Simulation summary

[CCSD(T)//ωB97X-D3(BJ)] gas-phase dissociative electron attachment e⁻ + BMe → B + CH3⁻ (remark: not checked against measurements): thermodynamic threshold (T = 0 K) = 3.83 eV
[PBE0-D3(BJ)//ωB97X-D3(BJ)] gas-phase dissociative ionization e⁻ + Sn(tBu)(NMe2)3 → Sn(tBu)(NMe2)2⁺ + NMe2 + 2 e⁻ (remark: not checked against measurements): thermodynamic threshold (T = 0 K) = 8.22 eV
[CCSD(T)//ωB97X-D3(BJ)] gas-phase DEA channel TiF₃(OH) + e⁻ → TiF₃⁻ + OH (remark: not checked against measurements; spin-contaminated): thermodynamic threshold (T = 0 K) = 3.68 eV
[B2GP-PLYP-D3(BJ)//ωB97X-D3(BJ)] the gas-phase dissociative ionization e⁻ + AlMe(OSiMe3) → Al(OSiMe3) + CH3⁺ + 2 e⁻ (remark: not checked against measurements): thermodynamic threshold (T = 0 K) = 11.12 eV
[CCSD(T)//ωB97X-D3(BJ)] electron-induced dipolar dissociation of gaseous GeHBr₃ into Br⁻ and GeHBr₂⁺ (remark: not checked against measurements): thermodynamic threshold (T = 0 K) = 7.93 eV
[ωB97M-V//ωB97X-D3(BJ)] Cl⁺ + CN⁻ ion-pair channel of gas-phase ClCN under electron impact, parent molecule: cyanogen chloride (remark: not checked against measurements): thermodynamic threshold (T = 0 K) = 13.44 eV
[PBE0-D3(BJ)//ωB97X-D3(BJ)] gas-phase dissociative ionization e⁻ + BCl2(dmae) → BCl2⁺ + dmae + 2 e⁻, dmae: 2-dimethylaminoethoxo (remark: not checked against measurements): thermodynamic threshold (T = 0 K) = 13.49 eV
[ωB97M-V//ωB97X-D3(BJ)] electron-induced dipolar dissociation of gaseous InHI into H⁻ and InI⁺ (remark: not checked against measurements): thermodynamic threshold (T = 0 K) = 8.90 eV
[CCSD(T)//ωB97X-D3(BJ)] dissociative electron attachment to gas-phase Nb(OH) giving OH⁻ and Nb (remark: not checked against measurements): thermodynamic threshold (T = 0 K) = 3.01 eV
[ωB97M-V//ωB97X-D3(BJ)] Ir(CO)⁺ + PH₃ + 2e⁻ channel in electron ionization of gas-phase Ir(CO)(PH₃) (remark: not checked against measurements): thermodynamic threshold (T = 0 K) = 10.18 eV
[PBE0-D3(BJ)//ωB97X-D3(BJ)] dissociative ionization of gas-phase CF₂ClI by electron impact to give CF₂I⁺ + Cl + 2e⁻: thermodynamic threshold (T = 0 K) = 11.44 eV
[B2GP-PLYP-D3(BJ)//ωB97X-D3(BJ)] gas-phase dissociative electron attachment e⁻ + ZnHPh → ZnPh + H⁻ (remark: not checked against measurements): thermodynamic threshold (T = 0 K) = 2.77 eV